Computed values

Formula; Symmetry; Functional; Remark; εs
spinel Y2CdS4; Fd-3m, No. 227; r2SCAN+D3(BJ)-ATM; -; 12.8
Sc3InN4; Pm-3m, No. 221; GGA-PBE; doubtful; 71.1